DFT results

compound; case; theory; remark; ⁶⁹Ga isotropic hyperfine coupling [MHz]; anisotropic part (A∥ − a_iso)/2 of the ⁶⁹Ga hyperfine interaction [MHz]
GaN; (Li_Ga–P_N) defect complex, charge -1, spin 1/2, about C3v symmetry, nucleus: Ga with 3 N at 1.93 to 1.95 Å and 1 P at 2.24 Å, 2.24 Å from the atom with the most spin, mean of 3 alike; PBEsol on HSE06 geometries; the isotropic part lacks core polarization; -8.65; 4.44